Calculated properties

Compound & Space group & System & Functional & Remark & Result \\
\hline
monoclinic hafnium dioxide & - & $\mathrm{N_{i}}$–$\mathrm{Ti_{Hf}}$, charge 0, spin 1/2, about C1 symmetry, nucleus: Hf with 6 O at 2.03 to 2.25 Å and 1 N at 2.24 Å, 2.24 Å from the atom with the most spin & DFT-HSE06 & hardly checked against measurements for such a metal; this charge is never the stable one; the isotropic part lacks core polarization & isotropic hyperfine coupling constant of ¹⁷⁷Hf 17.2 MHz; ¹⁷⁷Hf anisotropic hyperfine parameter b (A∥ = a + 2b) 2.24 MHz \\
adsorbate-free Ru(0001) & - & band of the antisymmetric C-H stretch of CH3 bonded to three Ru (6 modes per cell) at the reacting site after the step AlMe2* → AlMe* + Me* (earlier: AlMe3 monomer dissociates at its bond to Me), A$_{cell}$ = 1.0 nm² & DFT-PBEsol & not checked against measurements; one Me had left the Al atom beforehand, which the equation doesn't show; the product may have lower forms & infrared intensity per cell for polarization perpendicular to the surface 0.0 km/mol \\
diamond(111), with one H on each top C atom & - & recoil ejection of C from the surface, outward normal recoil of C (4 C-C surface bonds, depth 1.59 Å below the top atom), cell area 0.88 nm², 0 K & r²SCAN molecular dynamics & not checked against measurements & est. post-escape outward K.E. of C (recoil energy 25.55 eV) 0.47 eV; est. post-escape outward K.E. of C (recoil energy 26.96 eV) 2.08 eV \\
platinum dialuminide & Fm-3m & suspended 0.46 nm diameter [110]-oriented nanowire, 4-atom Al$_{3}$Pt repeat unit & RPBE on rescaled r²SCAN geometries & - & g(E$_{F}$), electronic density of states per atom at the Fermi level 0.924 states/(eV atom) \\
cubic scandium(III) oxide & Ia-3 & $\mathrm{F_{O}}$–$\mathrm{Al_{Sc}}$, most stable geometry for each charge state & DFT-r2SCAN & not checked against measurements & Ω$_{rel}$ at q = 0 -5.5 Å^3 \\
the reaction Si3H8* → SiH3SiH2SiH2* + H* on Si-terminated NbSi2(10-12) precovered with 9.1 Cl per nm² & - & 1.53 nm² cell & harmonic transition-state theory on RPBE//rev-vdW-DF2 & the layer has a lower arrangement that the search missed; the surface itself rearranges; the layer rearranges into a higher form than its reference, and a lower one may exist; the search may have missed a lower arrangement of the layer; may include a further rebuilding of the surface; the barrier may be far too high, as the top wasn't joined to the reactant; getting through the layer probably has a higher barrier; no saddle, as the path falls straight to the products; further bonds break past the saddle & log10 of the reactive sticking probability at 300 °C, assuming no blocking by the layer -23.4 \\
GaN capped with Si$_{3}$N$_{4}$ on its polar surfaces & - & N vacancy (charge 0; spin moment 1 μB; 5.1 Å into the amorphous Si3N4 from the interface at the Ga face (0001) of GaN; nearest its centre are Si at 1.4 Å, Si at 2.0 Å and N at 2.7 Å) in a stack & PBEsol on HSE06 geometries & atoms' shifts narrowly missed their lab check; one small model of the interface; includes a wider rearrangement of the stack; atoms move off their sites; a lower structure may be missing & defect-induced initial-state Si 2p binding-energy shift for one atom 3.1 Å from the defect center (lower-valued of 2 site types at that distance) -0.80 eV; initial-state Si 2p core-electron binding energy shift (ΔCEBE) induced by the defect on one atom lying 3.1 Å from its centre, the higher in value of 2 classes at that radius -0.26 eV; defect-induced initial-state N 1s core-level shift averaged over 2 atoms at 3.1 Å from the defect centre, 3rd highest of the 3 groups at that distance -0.33 eV; initial-state N 1s core-level shift (CLS) in binding energy due to the defect for a single atom at 3.1 Å from its centre (2nd highest in value of 3 inequivalent sites there) -0.14 eV; initial-state contribution to the defect-induced N 1s binding-energy shift ΔE$_{B}$ of an individual atom 3.1 Å from the defect center (algebraically largest of 3 distinct shifts at that distance) 0.11 eV; defect-induced initial-state N 1s binding-energy shift for one atom 3.2 Å from the defect center (lower-valued of 2 site types at that distance) -0.60 eV \\
Be/Sn co-doped rocksalt GaN with 12.5% Be and 12.5% Sn on the cation sites & - & stress-free, Ga$_{36}$Be$_{6}$Sn$_{6}$N$_{48}$ SQS supercell, one configuration & HSE06 on r²SCAN+rVV10 geometries & the same calculation in r2SCAN+rVV10 missed its lab check & energy referenced to the wurtzite polymorph 807.3 meV per formula unit \\